Simulation summary

DD-RSH-CAM predicts that a W substitutional on Al (W(Al)) in α-AlF3 [R-3c, #167] has a shortest W–F bond length, q = +3 of 1.79 Å, a magnitude of the W displacement from its lattice site for defect charge +3 of 0.00 Å, a shortest W–F bond length, q = +2 of 1.82 Å, a magnitude of the W displacement from its lattice site for defect charge +2 of 0.01 Å, a shortest W–F bond length, q = +1 of 1.92 Å and a magnitude of the W displacement from its lattice site for defect charge +1 of 0.01 Å.
ωB97M-V//ωB97X-D3(BJ) gives the gas-phase ion-pair formation e⁻ + Ga(C5Me5)Me2 → Ga(C5Me5)Me⁺ + CH3⁻ + e⁻ (remark: not checked against measurements) an Eth (thermochemical, 0 K) of 7.80 eV.
HSE06 on r2SCAN geometries predicts that a Zn atom (neighbours O at 1.90, 2.04 and 2.12 Å; H at 1.66 Å; nearest metal Ga at 2.79 Å; 1.66 Å from the defect) at an O vacancy holding one H (charge +1; as H on metal; the missing O was bonded to 1 In and 3 Zn; nearest metals Zn at 1.9 Å, Zn at 1.9 Å, Zn at 2.3 Å, In at 2.4 Å and Ga at 3.6 Å) in a-InGaZnO4 model prepared by cooling at 270 K/ps (remark: such values missed their lab check; a learned potential made the glass; the sign means little, as η is near 1) has a zinc-67 quadrupolar coupling C_Q of -26.5 MHz and an EFG asymmetry parameter η of 0.88.
HSE predicts that P42/nmc-phase ZrO2 whose cation sites are 9.38% Ni and whose O sites are 4.69% vacant, the vacancies compensating the dopant (stress-free, one quasi-random Zr29Ni3O61 cell) (remark: not checked against measurements; the tetragonal cell is distorted, and is tetragonal only on average) has a direction-averaged optical permittivity of 4.65.
r²SCAN predicts that an In atom (bonded to 6 O; 2.71 Å from the defect) at interstitial H (charge +1; as a hydroxyl; nearest metals Ga at 2.5 Å, In at 2.7 Å, Ga at 2.8 Å, In at 3.1 Å and Ga at 3.2 Å) in amorphous In-Ga-Zn oxide (In:Ga:Zn = 1:4:1) (remark: not checked against measurements; a learned potential made the glass; without the cell's charged background, about 0.2 eV higher per unit of positive charge; with the core hole its sign may differ) has an initial-state In 1s core-level binding energy shift relative to the In average in the defect-free film of -0.26 eV and an initial-state In 1s core-level binding energy shift relative to the same atom in the defect-free structure of 0.38 eV.
HSE06-D3(BJ)//r2SCAN+rVV10 predicts that the reaction Hf* + 4 F* + 2 Sn(acac)2(g) → Hf vacancy + HfF2(acac)2(g) + 2 SnF(acac)(g) at a top Hf atom (originally bonded to already come out onto the surface, 6.3 Å from its site, and has 6 F) on fluorinated monoclinic HfO2(-111), with 18.3 F per nm² (in a rebuilt form of the surface, 1.31 nm² cell) (remark: r2SCAN+rVV10 missed its lab check on which materials etch; the surface has many rebuilt forms, and lower ones may exist; the surface is metastable, as it has a lower form) has an overall ΔE per removed atom of 1.63 eV.
PBEsol ΔSCF on r2SCAN+rVV10 geometries gives a Cl atom (in Cl3HOW; bonded to W; accepting an H bond from O) of the adsorbed product of the step O-WCl4* + H2O → O-WCl3(OH)* + HCl (earlier: WCl5 binds at O-H and loses Cl as HCl) on α-cristobalite SiO2(101) slab with single (Q3) silanols at a coverage of 4.9 nm⁻² (coverage 0.61 per nm²) (remark: not checked against measurements; the product may have lower forms) a Cl 2p3/2 core-level shift (CLS) from the line of Cl bound to H in gas-phase HCl of -2.99 eV.
GGA-PBEsol predicts that C(i) diffusion in C54 TiSi2 [Fddd, #70] (path: the lowest for long-range travel along one line) (remark: a rival form or path lies close; it may have changed its form; not checked against measurements) has a hopping barrier for (001) biaxial strain of -2% of 1.686 eV.
HSE gives interstitial H in a non-crystalline In-Ga-Zn mixed oxide (In:Ga:Zn = 3:1:2 by moles of metal) (mean over samples, Fermi level at the conduction band minimum, against ½H2) (remark: a learned potential made the glass; the activation energy is too high, to judge by measurements) an E_f + Em (lowest formation energy, long-range migration barrier), q = +1 of -0.01 eV.
ωB97M-V/C-PCM//B3LYP-D4 gives the aqueous cleavage of the Si-Si bond of Si(SiH3)2(OH)-SiH3 (a cluster model of silicon) by HCl (3 further explicit waters, etchant at 1 mol/L, its parts already together, direct path with no adduct) (remark: this method missed its lab check) a ΔGRC relative to isolated reactants (T = 25 °C) of 16.6 kJ/mol, an activation free energy with respect to the isolated reactants at 25 °C (Si–Si scission with Si–Cl formation and 2 H transfers) of 132.5 kJ/mol and a relative Gibbs energy of the post-reaction complex (25 °C, separated reactants as zero) of -57.1 kJ/mol.
ωB97M-V/SMD//B3LYP-D4 predicts that the aqueous cleavage of the Si-O bond of Si((CH2)3NH2)(OH)2-OSiH3 (a cluster model of a low-k film or a silane's monolayer) by F⁻ (3 further explicit waters, etchant at 1 mol/L, associative path) (remark: this method missed its lab check) has a ΔGRC relative to isolated reactants (T = 25 °C) of 24.1 kJ/mol, a Gibbs free energy of the first transition state (Si-F bond formation) relative to the separated reactants at 25 °C of 54.8 kJ/mol, a Gibbs free energy change for forming the intermediate adduct from the separated reactants at 25 °C of 46.7 kJ/mol, a Gibbs energy of the Si–O cleavage transition state (TS2) at 25 °C measured from the reactants at infinite separation of 70.4 kJ/mol and a relative Gibbs energy of the post-reaction complex (25 °C, separated reactants as zero) of 41.5 kJ/mol.
ωB97M-V/SMD//B3LYP-D4 predicts that the aqueous reaction Si(NHSiH3)2F-NHSiH3 + HF + HCl (Si–N cleavage, silicon nitride cluster model) (3 further explicit waters, etchant at 1 mol/L, its parts already together, associative path) (remark: this method missed its lab check; the change with temperature is unreliable; ωB97M-V's Si-N barriers are far below those from measured etch rates) has a ΔG‡(80 °C, largest rise from reactants or any earlier minimum) of 45.4 kJ/mol and a log10 of the reaction rate per bond in 1/s from the Eyring equation at 80 °C with the preassociated etchant complex at 1 M of 6.2.
rev-vdW-DF2 gives Ta(CH3)2Cl2* dissociation to Ta(CH3)Cl2* + CH3* on Al3Ta(110)-Al (remark: this method missed its lab check) a forward barrier Ea,fwd, referenced to the adsorbed reactant of 0.58 eV.
r²SCAN predicts that the Al self-interstitial (Al(i)) in Al2Ti [Cmmm, #65] (Al-Al dumbbell on Al's site, oriented about ⟨100⟩, with the a axis shorter than b) has a point-defect relaxation volume from a 96-site supercell calculation of 23.1 Å³.
r2SCAN+rVV10 predicts that the reaction [C4H7O]* + Mo(CO)6 → [C4H7O]Mo(CO)5* + CO at a full inhibitor layer of butanal (bound by butanal → C4H7O* + ½ H2; 5.9 per nm²), less one molecule per cell, on clean Mo(110) (1.54 nm² cell) (remark: an unconfirmed saddle) has a TS bond length of the reacting Mo–O pair of 2.87 Å and a TS bond length of the reacting Mo–C pair of 3.17 Å.
rev-vdW-DF2 gives the Mo2N(001) slab (β phase, Mo/N termination) with MoO(HCl)(NH2)Cl2 adsorbed a d_min(Mo_ads-Mo_surf) of 2.79 Å, a shortest Cl–Mo bond length between adsorbate and surface of 2.46 Å, a shortest N–Mo bond length between adsorbate and surface of 2.11 Å, a shortest O–Mo bond length between adsorbate and surface of 2.00 Å, a d_max(Mo-Cl) within the adsorbate of 2.82 Å and a chlorine–hydrogen bond length in the adsorbate of 1.36 Å.
optB88-vdW//rev-vdW-DF2 gives SiClN(CH3)2 on a tetragonal MoSi2(110) surface terminated by both Mo and Si atoms (remark: the same calculation in rev-vdW-DF2 missed its lab check) a formation energy w.r.t. CH4(g), NH3(g), SiH4(g), HCl(g) and H2(g) of -0.89 eV.
r2SCAN+rVV10 gives the 180° domain wall on (100) in polar orthorhombic (Pca21) Hf0.5Zr0.5O2 (with the tetragonal pattern kept and the polar layers shifted by half a cell, cations ordered in planes that alternate along c) (remark: not checked against measurements) a γDW of 434.1 mJ/m², a barrier for the whole wall to move one step, with oxygen staying in its cation tetrahedron of 6.2 mJ/m², a polarization change across the domain wall, O staying in its cation tetrahedron of 107.8 μC/cm² and an expansion perpendicular to the domain wall of 12 pm.
HSE06-D3(BJ)//r2SCAN+rVV10 gives the reaction SnCl2* + F* + SiCl4(g) → SnCl3* + SiFCl3(g) at a top Sn atom (originally bonded to 6 F) on (001) surface of SnF4 (1.65 nm² cell) (remark: not checked against measurements; a state may be metastable) a reaction energy for uptake of the ligand of -0.12 eV.
r2SCAN + Boltzmann transport with a constant relaxation time predicts that LuPdAl [P-62m, #189] (r2SCAN structure) (remark: this method missed its lab check on Hall coefficients for a constant mean free path; so anisotropic that a polycrystal's value can lie far from the mean) has a low-field ordinary Hall constant at 295 K for a field applied along the a direction (positive if hole-like) of 2.20 ×10⁻¹⁰ m³/C, an initial slope dρ_H/dB of the ordinary Hall resistivity at 295 K for B ∥ c (negative if electron-like) of 1.37 ×10⁻¹⁰ m³/C and an orientationally averaged weak-field ordinary Hall coefficient at 295 K of 1.92 ×10⁻¹⁰ m³/C.
ωB97X-D3(BJ) gives the TS for the abstraction AlH(CH3)2 + CH3 → AlH(CH2)(CH3) + CH4 in the gas phase (doublet path) a breaking carbon–hydrogen bond distance of 1.30 Å, a breaking-bond C-H MBO of 0.56, a forming C–H bond length of 1.42 Å and a Mayer bond order of the incipient C···H bond of 0.47.
RPBE//rev-vdW-DF2 predicts that W(110) with adsorbed AlCl (remark: the same calculation in rev-vdW-DF2 missed its lab check) has an adsorption energy E_ads (negative = bound) of -2.52 eV and a formation energy E_f with respect to solid aluminum and gaseous HCl and H2 of -2.18 eV.
HSE06 on r2SCAN geometries gives an In atom (neighbours O at 2.08, 2.13, 2.13, 2.15 and 2.33 Å; nearest metal Zn at 2.99 Å; 5.32 Å from the defect) at an O vacancy (charge +1; the missing O was bonded to 2 In, 1 Ga and 1 Zn; nearest metals In at 1.9 Å, Zn at 2.2 Å, Ga at 2.3 Å, In at 2.8 Å and Zn at 3.7 Å) in amorphous 2:1:3 indium-gallium-zinc oxide (remark: not checked against measurements; a learned potential made the glass; this method's Ga and In couplings were 30 to 70% too small in two measured radicals; the isotropic part lacks core polarization; this form is never the stable one in HSE06) an isotropic hyperfine parameter a for In-115 of 45.6 MHz, a principal value of A(¹¹⁵In) with the smallest magnitude of 44.5 MHz, an A_mid(¹¹⁵In) (hyperfine principal value of intermediate magnitude) of 44.6 MHz and a ¹¹⁵In A-tensor principal value (largest by absolute value) of 47.9 MHz.
vdW-DF2 predicts that the AlCl adsorption complex on clean Cu(111) (coverage 1.14 per nm², intact) has a shortest bond from adsorbate Al to surface Cu of 2.46 Å.
RPBE ΔSCF on r2SCAN+rVV10 geometries gives an N atom (bonded to 2 H and C, and to Al of the surface) of intact adsorbed aniline on bare NiAl(110) (coverage 1.08 per nm²) (remark: not checked against measurements) a core-level N 1s binding-energy shift (relative to N bonded to 2 H and C in gaseous aniline, after adding the adsorbate-free surface's work function) of -0.09 eV.
r²SCAN gives an As-on-Ga antisite (As(Ga)) in zinc-blende GaAs [F-43m, #216] (charge +2) (remark: such values missed their lab check; one k-point can split like atoms by about 0.3 eV) an initial-state chemical shift of the arsenic 3d binding energy for one atom 0.0 Å from the centre of the defect, referenced to the perfect lattice of 2.66 eV and a ΔEB(As 3d) relative to the perfect crystal (initial state, mean of 4 atoms 2.5 Å from the defect centre) of 1.23 eV.
r2SCAN+rVV10 predicts that the reaction HfCl4 → HfCl3* + Cl* at a full inhibitor layer of butylphosphonic acid (bound by BuPO3H2 + OH* → PC4H10O3* + H2O; 3.3 per nm²) on amorphous HfO2 with 6.7 OH per 100 Å² of surface (1.19 nm² cell) (remark: one patch of a glass that a learned potential made) has a Bader atomic charge of the O atom taking part in the reaction, at the transition state of -1.31 e and a Bader atomic charge of the Cl atom taking part in the reaction, at the transition state of -0.75 e.
scalar-relativistic r2SCAN gives the Ru–Ir pair (neutral atoms, isolated) (lowest electronic state found) an E(next) − E(lowest) for the electron configurations found at R = 0.9 Å of 0.07 eV, an E(next) − E(lowest) for the electron configurations found at R = 1 Å of 0.13 eV, an E(next) − E(lowest) for the electron configurations found at R = 1.1 Å of 0.12 eV, an E(next) − E(lowest) for the electron configurations found at R = 1.2 Å of 0.53 eV, an E(next) − E(lowest) for the electron configurations found at R = 1.3 Å of 0.85 eV and an E(next) − E(lowest) for the electron configurations found at R = 1.6 Å of 0.64 eV.
ωB97M-V/SMD//B3LYP-D4 gives the cleavage of the Si–H bond in the SiH2(GeH3)–H cluster model of SiGe by HF2⁻ in aqueous solution (3 further explicit waters, etchant at 1 mol/L, associative path) (remark: this method missed its lab check) a ΔG‡(25 °C, largest rise from reactants or any earlier minimum) of 73.1 kJ/mol, a base-10 logarithm of the per-bond Eyring rate in s⁻¹ at 25 °C and an etchant concentration of 1 mol L⁻¹ of 0.0 and a decimal logarithm of the second-order Eyring rate coefficient per bond in dm³ mol⁻¹ s⁻¹ at 25 °C and infinite dilution of 0.0.
PW6B95-D3(BJ)//ωB97X-D3(BJ) gives the product complex of the gas-phase abstraction Mo(PhEt)2 + OH → Mo(cyclo[C(CHCH3)CHCHCHCHCH])(PhEt) + H2O (doublet; PhEt: ethylbenzene) (remark: not checked against measurements) a 298 K enthalpy referenced to the isolated reactants of -142.2 kJ/mol.
HSE06 on r2SCAN+rVV10 geometries predicts that Al-doped polar orthorhombic (Pca2_1) Hf0.5Zr0.5O2 with Al on 6.25% of cation sites, compensating vacancies on 1.56% and uncompensated vacancies on 3.12% of the O sites (stress-free, one quasi-random Hf15Zr15Al2O61 cell, uniform polarization reversal with oxygen crossing the cation planes, through Pbcm) has a calculated bandgap energy (at the transition state) of 1.72 eV.
r²SCAN predicts that a random hcp Ru0.917Ta0.083 alloy has an average Bader charge of Ru of -0.12 e and an average Bader charge of Ta of 1.37 e.